When diffusion of interstitial Pd in hexagonal germanium dioxide (path: the lowest for long-range travel along one line, charge +2) is calculated with HSE06 hybrid DFT (remark: not checked against measurements), the barrier height for migration is 0.82 eV.

We ran rev-vdW-DF2 on solid Dy(C17H29)2(BH4) (C17H29 has SMILES CC(C)(C)c1cc(C(C)(C)C)[c-](C(C)(C)C)c1) (molecular crystal, space group C2/c, 2 formula units per primitive cell) and found that its d_avg(Dy–C) is 2.680 Å, its d_avg(Dy–B) is 2.656 Å, its shortest nonbonded H...H distance between molecules is 2.02 Å, its smallest intermolecular B–H separation is 2.81 Å and its smallest intermolecular C–H separation is 2.98 Å.

We ran PBEsol (partly with r2SCAN force constants) + T-matrix on Si on Ga's site in β-Ga2O3 in C2/m (tetrahedral Ga site, charge +1) (remark: not checked against measurements; the defect's scattering is probably a little low; a charged defect's resonance can depend on the cell's size) and found that its lowest phonon scattering resonance frequency (sharp or broad) from phase-shift analysis is 5.5 THz.

We ran PBEsol (partly with r2SCAN force constants) + T-matrix and Boltzmann transport on Ir on In's site in ZnInGaO4 in R3m (ordered model, neutral, 1e20 defects/cm³, averaged over directions) (remark: the same calculation in r2SCAN missed its lab check; the real, disordered material conducts heat much less well) and found that its κ_lat at room temperature with the defects modeled as pure mass disorder is 20.7 W/mK and its lattice thermal conductivity at room temperature with defect scattering from force-constant changes only is 21.5 W/mK.

We ran ωB97X-D3(BJ) on the transition state of the gas-phase protolysis WBr3I2 + HI → WBr2I3 + HBr (doublet path) and found that its length of the W-Br bond being cleaved is 2.66 Å, its Mayer bond order (MBO) of the W–Br bond being broken is 0.65, its length of the H-I bond being cleaved is 1.83 Å, its Mayer bond order (MBO) of the H–I bond being broken is 0.54, its distance between the W and I atoms of the bond being made is 2.85 Å and its Mayer bond order of the forming W-I bond is 0.65.

When the pre-reaction complex of the gas-phase protolysis Hf(CH3O)4 + N2H4 → Hf(NH2NH)(CH3O)3 + CH3OH (singlet) is calculated with ωB97X-D3(BJ), the d(H–O) for the bond formed by the reaction is 2.12 Å and the bond order (Mayer) of the H–O bond formed on going from reactants to products is 0.04.

We ran transition-state theory with Eckart tunneling on PBE0-D3(BJ)//ωB97X-D3(BJ) on the gas-phase reaction RuCp2 + Si(NH2)4 → Ru(NH2)Cp + Si(NH2)3(cyclo[CHCHCHCHCH]) (second reactant: a molecular model of an amino group; surface modeled: silicon nitride) (remark: not checked against measurements; in ωB97M-V at 300 °C it's limited by the products' separation, so only an upper bound; a second search found a slower path, over a saddle) and found that its log10 rate constant (cm3 molecule-1 s-1, 200 °C, high-P limit) is -43.3, its log10 rate constant (cm3 molecule-1 s-1, 300 °C, high-P limit) is -36.8 and its log10 rate constant (cm3 molecule-1 s-1, 400 °C, high-P limit) is -32.9.

We ran GGA-PBEsol on Ni (nickel) in Fm-3m, cubic (in shear on (111) along [1-10], other stresses relaxed) and found that its d_min(Ni–Ni) at peak stress (neighbor pairs of the unstrained lattice) is 2.38 Å and its longest Ni–Ni bond length at peak stress (bonds as defined in the unstrained crystal) is 2.63 Å.

When the band of the symmetric N-C stretch of CH3 bonded to N (3 modes per cell) at the reacting site after the step S-H* + Hf(NMe2)4 → S-Hf(NMe2)3* + HNMe2 on (2×1)-reconstructed Ge(100) surface with each dimer capped by one SH and one H and all SH on the same side of the row (1.3 nm² cell) is calculated with GGA-PBEsol (remark: the product may have lower forms), the mean bond length ⟨r⟩ of the stretching bonds is 1.446 Å.

We ran r2SCAN on HSE06 geometries on Pt on Ga's site in wurtzite GaN in P63mc (charge +2, spin 1/2, about Cs symmetry, nucleus: Ga with 4 N at 1.92 to 2.01 Å, 3.28 Å from the atom with the most spin, mean of 2 alike) (remark: the isotropic part lacks core polarization; in a test radical the isotropic part was over 25% off the all-electron value) and found that its isotropic hyperfine parameter a(⁶⁹Ga) is 19.5 MHz and its Ga-69 dipolar hyperfine constant A_dip (A∥ = A_iso + 2A_dip) is 3.04 MHz.

We ran HSE06 ΔSCF on r2SCAN+rVV10 geometries on a C atom (in C8H12Pt; bonded to H and 2 C, and to Si of the surface) of reacted Pt(MeCp)Me3 (split into C9H15Pt (on N and Si) and H (on N)) on bare β-Si3N4 (0001) surface (coverage 0.67 per nm²) (remark: not checked against measurements; the surface is metastable, as it has a lower form; other products may be lower) and found that its core-level C 1s binding-energy shift (relative to C bonded to H, 2 C and Pt in gaseous Pt(MeCp)Me3, a mean over 2 such atoms) is -0.42 eV.

We ran harmonic transition-state theory on RPBE//rev-vdW-DF2 on the step 1,3-cyclohexadiene* → cyclo[CH2CHCHCHCHCH]* + H* on Mo(110) bearing a precoverage of 5.3 Br atoms per nm² (1.12 nm² cell, chd: 1,3-cyclohexadiene) (remark: the layer rearranges into a higher form than its reference, and a lower one may exist; any barrier to entering the layer is left out; may be too fast, as any rise to the separated fragments isn't counted) and found that its log10 of the reactive uptake coefficient at 300 °C, excluding site blocking by the layer is -13.4.

We ran r2SCAN+rVV10 on Hf0.5Zr0.5O2 in the tetragonal P42/nmc structure with Al replacing 3.12% of the cations and H replacing 1.56% of the anions (stress-free, one quasi-random Zr16Hf15AlO63H cell) and found that its average Bader charge of Al is 2.58 e, its average Bader charge of Hf is 2.73 e, its average Bader charge of Zr is 2.69 e, its average Bader charge of O is -1.37 e and its average Bader charge of H is -0.62 e.

We ran r2SCAN meta-GGA on Sc on the Zr site (Sc_Zr) in monoclinic zirconia in P21/c, monoclinic (in its lowest form at each charge) (remark: not checked against measurements) and found that its relaxation volume at charge -1, Fermi level at the top of the valence band is 0.5 Å3, its Ω_rel for q = -1 with EF at the conduction-band minimum is 0.4 Å3, its linear strain dependence of the formation energy under in-plane biaxial tension on (001), defect charge -1, Fermi level pinned at the valence band edge is -23 meV/% and its dE_f/dε (uniaxial stress ∥ [100], tensile ε > 0, q = -1, EF = E_VBM) is -39 meV/%.

We ran r2SCAN+rVV10 on polar orthorhombic (Pca21) ZrO2 with Sc on 12.5% of the cation sites and compensating vacancies on 3.12% of the O sites ((001) film at 0% biaxial strain, one quasi-random Zr28Sc4O62 cell, single domain, axis 1 the long one and 3 along the polarization as counted from fluorite) (remark: not checked against measurements) and found that its elastic constant C11 is 312 GPa, its elastic constant C22 is 389 GPa, its elastic constant C33 is 399 GPa, its elastic constant C23 is 134 GPa, its elastic constant C13 is 103 GPa and its elastic constant C12 is 141 GPa.

We ran RPBE//rev-vdW-DF2 on the Si2H6* → 2 SiH3* step on the Si-terminated NiSi2(111) surface at a precoverage of 5.2 CH2CHCH2 per nm² (1.15 nm² cell) (remark: not checked against measurements; the surface itself rearranges; the layer rearranges into a lower form than its reference; the layer has a lower arrangement that the search missed; the search may have missed a lower arrangement of the layer) and found that its reaction energy with each species adsorbed separately is 1.08 eV.

We ran detailed balance with unit sticking on rev-vdW-DF2 on the cyclo[C(CH2CH3)CH2CH2CH2CH] surface species on rhodium (100) (remark: this method missed its lab check on binding energies) and found that its log10(k_des/s⁻¹) at 200 °C is 0.2, its log10(k_des/s⁻¹) at 300 °C is 3.3 and its log10(k_des/s⁻¹) at 400 °C is 5.5.

When SiC (silicon carbide) in F-43m, cubic (in biaxial tension in (110), equal strains in the plane, free along its normal) is calculated with GGA-PBEsol, the in-plane Cauchy stress (σ1 + σ2)/2 under 0.8% biaxial strain is 4.40 GPa, the in-plane Cauchy stress (σ1 + σ2)/2 under 2% biaxial strain is 10.5 GPa, the in-plane Cauchy stress (σ1 + σ2)/2 under 4% biaxial strain is 19.6 GPa, the in-plane Cauchy stress (σ1 + σ2)/2 under 6% biaxial strain is 27.2 GPa, the in-plane Cauchy stress (σ1 + σ2)/2 under 8% biaxial strain is 33.3 GPa and the in-plane Cauchy stress (σ1 + σ2)/2 under 10% biaxial strain is 38.1 GPa.

We ran ωB97X-D3(BJ) on the vapor-phase ligand metathesis of RuH3(O)F with SiH4 giving RuH4(O) and SiH3F (remark: a species has a lower, rearranged form) and found that its molar reaction entropy ΔrS at T = 298 K and p = 1 bar is 0.0 J/(mol K) and its change in zero-point energy on reaction is 1.9 kJ/mol.

We ran r2SCAN with half a core hole on an O atom (neighbours Ga at 1.86 Å (which has 4 O), In at 2.14 Å (6 O), In at 2.32 Å (6 O), In at 2.39 Å (6 O)) in amorphous In-Ga-O with In:Ga = 3:1 (defect-free, quenched sample 7, 1 eV broadening, energy scale calibrated to ZnO's measured peak) (remark: such values missed their lab check; a learned potential made the glass) and found that its O K-edge XANES onset energy at σ = 0.25 Mb is 532.21 eV, its spectral centroid Ec of the oxygen K-edge absorption in the range 528 to 548 eV is 538.49 eV, its X-ray absorption peak energy Ep (O K edge, 1st of 2 peaks) is 534.4 eV and its energy of the 2nd of 2 peaks in the O K-edge XANES is 538.7 eV.

When dissolved Re in Ni2Si in Pnma (rich limits set by the pure elements or spontaneous vacancies, ignoring other compounds) is calculated with r2SCAN meta-GGA (remark: this method missed its lab check), the equilibrium activation energy for diffusion by the Ni vacancy mechanism, relative to its most stable site (Ni-rich limit) is 2.84 eV and the equilibrium Ea for Ni-vacancy-assisted diffusion from the ground-state site, Si-rich is 2.05 eV.

We ran HSE06 hybrid DFT on Ga on Al's site next to interstitial Cu in alpha-Al2O3 in R-3c (charge +3, spin 1, about C1 symmetry, nucleus: O with 4 Al at 1.91 to 2.12 Å and 1 Cu at 1.92 Å, 1.92 Å from the atom with the most spin, the higher in isotropic coupling's size of 2 such) and found that its ¹⁷O isotropic hyperfine coupling constant is -18.9 MHz, its A_dip(¹⁷O) (A∥ = A_iso + 2A_dip) is -15.1 MHz, its electric quadrupole interaction constant eQV_zz/h of O-17 is -3.51 MHz, its asymmetry of the EFG tensor is 0.86, its spin density integrated over the atom's Voronoi cell is 0.159 electrons and its net s-electron spin within the atom's projector augmented-wave sphere is 0.006 electrons.

We ran r2SCAN meta-GGA on an O atom (neighbours Ga at 1.82 Å (which has 3 O), Ga at 1.86 Å (5 O), Zn at 2.02 Å (5 O); 2.86 Å from the defect) at interstitial H (charge -1; as H on metal; nearest metals Ga at 1.6 Å, Zn at 1.8 Å, Ga at 2.8 Å, Ga at 2.9 Å and In at 3.1 Å) in amorphous multicomponent oxide with In, Ga and Zn cations in a mole ratio of 1:4:1 (remark: such values missed their lab check; a learned potential made the glass; usually not the lowest form at this charge; includes a lasting rearrangement of the glass; the sign means little, as η is near 1) and found that its oxygen-17 quadrupolar coupling C_Q is 5.15 MHz and its asymmetry ηQ of the quadrupole coupling tensor is 0.89.

We ran rev-vdW-DF2 on an ordered monolayer of the carboxylic acid C12H24O3 (R-COOH → RCOO* + ½ H2, R = 11-hydroxyundecyl) on adsorbate-free Ir(111) surface (5.24 molecules per nm², 1 per cell) (remark: not checked against measurements) and found that its WF of the uncoated surface is 5.79 eV.